crystal; space group; case; functional; remark; result
Al4AsSb3; Amm2, no. 38; -; DFT-PBEsol; -; bulk modulus K 57 GPa
HgCs2GeS4; C2, no. 5; -; DFT (r2SCAN); -; V/N 31.4 Å3/atom
B4N3P; Pm, no. 6; -; PET-MAD-S 1.6+D3(BJ) (machine-learned potential); -; lowest q = 0 optical phonon frequency ν_opt (minus sign if imaginary) 322.0 cm-1
La2S2BrI; Pmm2, no. 25; -; MACE-MPA-0+D3(BJ) (machine-learned potential); doubtful: it relaxed to a cell whose proportions differ from the given one's by over 8%; V/N 34.5 Å3/atom
Al2PdPt2Zr3Mg; Amm2, no. 38; -; hybrid DFT (HSE06); -; average DOS within approximately ±0.2 eV of the Fermi level 0.328 states/eV per atom
SnZrHfSe6; P312, no. 149; (0001) in-plane biaxial strain of -1.5%, no out-of-plane cell relaxation; PET-OMat-S+D3(BJ) (machine-learned potential); -; lowest q = 0 optical phonon frequency ν_opt (minus sign if imaginary) 45.38 cm-1
Sn2ZrHf3; P-4m2, no. 115; (001) biaxial strain, ε = -1.5%; rev-vdW-DF2; -; V/N 22.4 Å3/atom
HfZrCu4; F-43m; -; vdW-DF; -; average DOS within approximately ±0.2 eV of the Fermi level 1.493 states/eV per atom
AlGa2P2As; P-3m1, no. 164; P = 6 GPa; MACE-MPA-0 (machine-learned potential); without LO-TO splitting; highest-frequency Γ mode without LO–TO splitting 267 cm-1
PtCs2Cl2Br2; Pmm2, no. 25; (001) biaxial strain, ε = -3%; DFT-PBEsol; -; static dielectric constant 5.1
PtTi2S4Se2; P3m1, no. 156; lattice fixed to that of Hf2PtS4Se2; HSE06+D3(BJ); without LO-TO splitting; highest-frequency Γ mode without LO–TO splitting 357 cm-1
Ba3Se2Te; P-3m1, no. 164; -; PET-OMAD-S (machine-learned potential); -; formation energy -1.93 eV atom⁻¹